| Compound | Space group | Method | Remark | Largest local magnetic moment (spin contribution) [μB] |
|---|---|---|---|---|
| BaCo2S3 | #63 | HISS | doubtful: the run may have ended in a false, metastable or unconverged electronic or spin state | 2.359 |